Calculated properties

| Crystal | Symmetry | Case | Functional | Thermoelectric power at 900 K and a carrier density of 1e+18 cm⁻³ [μV K⁻¹] | Thermoelectric power at 900 K and a carrier density of 1e+19 cm⁻³ [μV K⁻¹] | Thermoelectric power at 900 K and a carrier density of 1e+20 cm⁻³ [μV K⁻¹] | Thermoelectric power at 900 K and a carrier density of 1e+21 cm⁻³ [μV K⁻¹] |
|---|---|---|---|---|---|---|---|
| Sr2CaAs2 | Ibam | electrons | HSE06 with spin–orbit coupling | -513 | -324 | -186 | -106 |
| BiInSe3 | Cmc21, No. 36 | valence-band holes | HSE06 with spin–orbit coupling | 688 | 500 | 306 | 128 |
| SnF3 | Fm-3m | holes | r²SCAN with spin–orbit coupling | 777 | 578 | 380 | 178 |
| chalcopyrite magnesium silicon phosphide | - | valence-band holes | HSE06 with spin–orbit coupling | 738 | 540 | 349 | 176 |